DFT results

TaNbO5 [Pmc21], -0.75% biaxial strain in the (001) plane; PBE0@PBE; calculated E_g (direct): 5.353 eV
8H-zinc sulphide, -2% biaxial strain parallel to (0001); PBEsol; calculated E_g (direct): 2.120 eV [experimental value: unstrained ZnS (8H, P63mc): band gap = 3.83 eV]
AlBP2 [P3m1], +1% biaxial strain parallel to (0001); HSE06@PBE; calculated E_g (direct): 1.680 eV
BiAgSCl2 [Cmcm]; HSE06@PBE; calculated E_g (direct): 2.180 eV